DFT results

Cd4TeSe3 [Cm] by PET-OMAD-S (machine-learned potential) => ΔE$_{f}$ -0.51 eV atom⁻¹
niobium indium carbide MAX phase [P6$_{3}$/mmc, No. 194] by DFT-PBEsol => ΔE$_{f}$ -0.52 eV atom⁻¹
zircon-type lutetium orthoarsenate by DFT-PBEsol => ΔE$_{f}$ -2.42 eV atom⁻¹
tetragonal RhPtCuAl$_{3}$ [P4mm, No. 99] by DFT-PBE => ΔE$_{f}$ -0.74 eV atom⁻¹
ZrScN2 [P4/mmm], 1 + 1 superlattice by PET-OMat-S (machine-learned potential) => ΔE$_{f}$ -1.94 eV atom⁻¹
tetragonal W$_{2}$RhAl$_{5}$ [P4/mmm, No. 123] by DFT-PBEsol => ΔE$_{f}$ -0.11 eV atom⁻¹
rock-salt TiC [Fm-3m] by DFT-PBEsol => ΔE$_{f}$ -0.93 eV atom⁻¹; vs observed: formation enthalpy = -184.5 kJ/mol (298.15 K)
rhombohedral ordered Sc$_{0.5}$Al$_{0.5}$N [R3m, No. 160] by PET-OMat-S+D3(BJ) (machine-learned potential) => ΔE$_{f}$ -1.53 eV atom⁻¹
cubic WSi [Pm$\bar{3}$m, No. 221] by DFT-PBEsol => ΔE$_{f}$ 0.05 eV atom⁻¹
trigonal ordered Ga$_{0.5}$Al$_{0.5}$P [P3m1, No. 156] by PET-OMAD-S (machine-learned potential) => ΔE$_{f}$ -0.48 eV atom⁻¹
tetragonal Ti$_{2}$CuGa [P4/mmm, No. 123] by DFT-PBEsol => ΔE$_{f}$ -0.32 eV atom⁻¹
cubic Cs$_{2}$GeF$_{6}$ (caesium hexafluorogermanate) [Fm$\bar{3}$m, No. 225] by DFT-PBEsol => ΔE$_{f}$ -2.82 eV atom⁻¹
Ti2NbCN2 [I4/mmm] by DFT-r2SCAN => ΔE$_{f}$ -1.48 eV atom⁻¹
cubic NbW [Pm$\bar{3}$m, No. 221] by PET-OMat-S (machine-learned potential) => ΔE$_{f}$ -0.01 eV atom⁻¹
trigonal HfMoN [P3m1, No. 156] by DFT (LDA) => ΔE$_{f}$ -1.07 eV atom⁻¹
hexagonal ordered Ta$_{0.5}$Nb$_{0.5}$ZrN$_{2}$ [P$\bar{6}$m2, No. 187] by DFT-r2SCAN => ΔE$_{f}$ -1.56 eV atom⁻¹